{"compound": "CaMg2N2", "space_group": "P-3m1", "system": "La on Ca's site", "method": "r²SCAN with HSE06 band edges", "remark": "further charges may be stable", "unpaired electrons (charge +1)": 0.00, "unpaired electrons (charge 0)": 1}
{"compound": "Hf3SiO8", "space_group": "I-42m", "system": "O vacancy (V(O)), crystallographic site 8i, (x, y, z) = (0.2, 0.2, 0.42)", "method": "r²SCAN with HSE06 band edges", "unpaired electrons (charge +2)": 0.00, "unpaired electrons (charge 0)": 0.00, "unpaired electrons (charge -1)": 1, "unpaired electrons (charge -2)": 0.00}
{"compound": "MgO", "space_group": "Fm-3m", "system": "interstitial C", "method": "r²SCAN with HSE06 band edges", "unpaired electrons (charge +4)": 0.00, "unpaired electrons (charge +3)": 1}
{"compound": "BaSr2O3", "space_group": "P-3m1", "system": "Sr vacancy (V(Sr))", "method": "r²SCAN with HSE06 band edges", "remark": "further charges may be stable", "unpaired electrons (charge 0)": 0.00, "unpaired electrons (charge -1)": 1, "unpaired electrons (charge -2)": 0.00}
{"compound": "TaPtGa", "space_group": "F-43m", "system": "Ta vacancy", "method": "r²SCAN with HSE06 band edges", "unpaired electrons (charge 0)": 1, "unpaired electrons (charge -1)": 2, "unpaired electrons (charge -2)": 3, "unpaired electrons (charge -3)": 2}
{"compound": "chalcopyrite CuBS2", "system": "B antisite on the S site (B(S))", "method": "r²SCAN with HSE06 band edges", "remark": "further charges may be stable", "unpaired electrons (charge 0)": 1, "unpaired electrons (charge -1)": 0.00, "unpaired electrons (charge -3)": 0.00}
{"compound": "InGaS3", "space_group": "Cmc21", "system": "Mg-for-Ga substitution (Mg(Ga))", "method": "r²SCAN+rVV10 with HSE06 band edges", "remark": "further charges may be stable", "unpaired electrons (charge +3)": 0.00, "unpaired electrons (charge +1)": 0.00, "unpaired electrons (charge 0)": 1, "unpaired electrons (charge -1)": 0.00}
{"compound": "MgSnAsP", "space_group": "I212121", "system": "Mg vacancy", "method": "r²SCAN+rVV10 with HSE06 band edges", "unpaired electrons (charge +2)": 0.00, "unpaired electrons (charge +1)": 1, "unpaired electrons (charge 0)": 0.00, "unpaired electrons (charge -2)": 0.00}